Simulation summary

Task: estimate the DD-RSH-CAM result for the Cr interstitial (Cr_{i}) in greenockite (cadmium monosulfide).
Answer: distance from the Cr atom to its nearest neighbour, S (charge +2) 2.56 Å and distance from the Cr atom to its nearest neighbour, S (charge +1) 2.57 Å

Q: What does HSE06 give for Cr_Mo point defect in suspended monolayer 2H-MoS2 (remark: such sites, shapes and spins missed their lab check)?
A: The distance from the Cr atom to its nearest neighbour, S (charge +1) is 2.32 Å, the Bader charge of the Cr atom (charge +1) is 1.23 e, the distance from the Cr atom to its nearest neighbour, S (charge 0) is 2.33 Å, the Bader charge of the Cr atom (charge 0) is 1.22 e, the distance from the Cr atom to its nearest neighbour, S (charge -1) is 2.30 Å and the Bader charge of the Cr atom (charge -1) is 1.25 e.

Q: What does DD-RSH-CAM give for a Cr dopant on a Hf site (Cr_{Hf}) in 1T-hafnium(IV) sulfide (remark: this charge state isn't settled)?
A: The distance from the Cr atom to its nearest neighbour, S (charge 0) is 2.45 Å, the displacement of the Cr atom from the lattice site (charge 0) is 0.00 Å, the distance from the Cr atom to its nearest neighbour, S (charge -1) is 2.46 Å and the displacement of the Cr atom from the lattice site (charge -1) is 0.00 Å.

Task: estimate the HSE06 result for interstitial chromium within the layer of free-standing single-layer 2H-WS2 (remark: the same atoms are lower as another defect; such sites, shapes and spins missed their lab check).
Answer: distance from the Cr atom to its nearest neighbour, S (charge +1) 2.19 Å, Bader charge of the Cr atom (charge +1) 0.97 e, distance from the Cr atom to its nearest neighbour, S (charge 0) 2.19 Å, Bader charge of the Cr atom (charge 0) 0.99 e, distance from the Cr atom to its nearest neighbour, W (charge -1) 2.19 Å and Bader charge of the Cr atom (charge -1) 0.95 e